We ran r²SCAN on interstitial Rh in amorphous MgSiO3 (net charge +1, mean of per-cell minimum-energy sites) (remark: a learned potential made the glass) and found that its atoms-in-molecules (AIM) charge on Rh is 0.51 e and its M_tot is 1 μB. We ran r²SCAN on interstitial Rh in amorphous TeO2 (net charge 0, mean of per-cell minimum-energy sites) (remark: a learned potential made the glass) and found that its atoms-in-molecules (AIM) charge on Rh is 0.56 e and its M_tot is 1 μB. We ran r²SCAN on Rh migration by the vacancy mechanism in TiSi2 (Fddd) (starting from Rh on Si's site and a vacancy of Si, whose lowest pair has Rh moved to Ti's site, axes a < b < c) and found that its QTAIM (Bader) net atomic charge of Rh at the saddle point is -1.15 e, its magnetic moment of Rh at the transition state is 0 μB, its saddle-point relaxation volume is 4.4 Å3, its closest Rh-Si contact in the saddle-point configuration is 2.34 Å and its closest Rh-Ti contact in the saddle-point configuration is 2.53 Å.